Calculated properties

- SrTlO2Br in P21/m, (010) surface, 4.4 Å film: PBEsol+D3(BJ) ionization potential (IP) 5.88 eV
- trigonal CsKCd2Sb2(11-20) slab in #164, film 4.8 angstroms in thickness: PBEsol+D3(BJ) ionization potential (IP) 3.01 eV
- monoclinic SrScAgTe3(100) slab in #11, film 16.2 angstroms in thickness: DFT-HSE06 ionization potential (IP) 5.59 eV
- LaCO in C2/m, (010) surface, 5.9 Å film: DFT-PBEsol ionization potential (IP) 4.27 eV
- monoclinic Tl2HgBr4(110) slab in #12, film 8.4 angstroms in thickness: TASK ionization potential (IP) 6.73 eV
- cubic Sr2RuH6(110) slab in #225, film 8.0 angstroms in thickness: TM ionization potential (IP) 3.88 eV
- tetragonal In2GaPSb2(100) slab in #119, film 8.7 angstroms in thickness: r2SCAN+SOC ionization potential (IP) 4.74 eV
- orthorhombic Ca2BN2F(001) slab in #62, film 14.9 angstroms in thickness: DFT-r2SCAN ionization potential (IP) 4.67 eV
- trigonal CsVMo2O8(10-10) slab in #164, film 4.9 angstroms in thickness: HISS ionization potential (IP) 6.57 eV
- trigonal RbNiInCl6(11-20) slab in #149, film 9.5 angstroms in thickness: r2SCAN+rVV10 ionization potential (IP) 6.99 eV
- Li2TlCl3, (010) thin film, ≈8-Å-thick layer with the outermost Tl substituted by Cs, indices in the ordered crystal's lattice basis: DFT (LDA) ionization potential (IP) 5.97 eV
- orthorhombic MgPdF4(010) slab in #65, film 6.7 angstroms in thickness: HISS ionization potential (IP) 9.20 eV
- SnTeS4 in P2/m, sheet, 1 layer: rVV10 ionization potential (IP) 6.23 eV
- tetragonal Cs5AuBr4(100) slab in #139, film 10.2 angstroms in thickness: HSE12 ionization potential (IP) 4.69 eV
- monoclinic WMo2S6 in #8, two-dimensional structure, layer count 4: rev-vdW-DF2 (remark: doubtful) ionization potential (IP) 5.53 eV
- hexagonal Na3Sr3Sb2Bi(10-10) slab in #189, film 14.2 angstroms in thickness: DFT-r2SCAN ionization potential (IP) 2.89 eV
- tetragonal ordered CdS0.8Se0.2(100) slab in #82, film 13.9 angstroms in thickness: DFT-r2SCAN ionization potential (IP) 6.03 eV
- tetragonal In3PAs2(100) slab in #119, film 8.5 angstroms in thickness: DFT-r2SCAN ionization potential (IP) 5.22 eV
- monoclinic LiTlZnSe2(010) slab in #12, film 4.1 angstroms in thickness: DFT (LDA) ionization potential (IP) 5.25 eV
- Cs2OsO2Cl4 in I4/mmm, (100) surface, 7.2 Å film: DFT-HSE06 ionization potential (IP) 6.98 eV
- trigonal Hg2Zn2SeTe3(11-20) slab in #156, film 4.4 angstroms in thickness: DFT-HSE06 ionization potential (IP) 5.98 eV
- Cd2ZnSeTe2 in Cmc21, (100) surface, 13.2 Å film: DFT-HSE06 ionization potential (IP) 5.94 eV
- HgZn2Te3 in I-4m2, (100) surface, 4.4 Å film: DFT-r2SCAN ionization potential (IP) 5.33 eV
- triclinic C3NH5Br in #2, two-dimensional structure, layer count 2: DFT (LDA) ionization potential (IP) 6.97 eV
- KCN in Pmmn, (001) surface, 21.1 Å film: N12-SX ionization potential (IP) 7.41 eV
- perovskite CaPbO3(001) slab, film 8.5 angstroms in thickness: MS0 ionization potential (IP) 6.07 eV
- monoclinic ordered Mg0.75Zn0.25O(010) slab in #8, film 4.9 angstroms in thickness: DFT-r2SCAN ionization potential (IP) 5.65 eV
- orthorhombic NaCa3Bi2H(100) slab in #71, film 4.6 angstroms in thickness: DFT-r2SCAN ionization potential (IP) 3.12 eV
- RbCaSb, (100) thin film, ~11 Å thick, outermost Ca replaced by Sr: DFT-r2SCAN ionization potential (IP) 2.97 eV
- triclinic W2RuSe4(100) slab in #2, film 13.1 angstroms in thickness: vdW-DF2 ionization potential (IP) 5.19 eV
- rhombohedral CsIBr2(10-10) slab in #166, film 3.7 angstroms in thickness: DFT-HSE06 (remark: doubtful: a label or description may not fit the structure that was computed) ionization potential (IP) 7.18 eV
- triclinic ordered SnS1.5Se0.5 in #2, two-dimensional structure, 1 monolayer: HSE06+D3 ionization potential (IP) 7.07 eV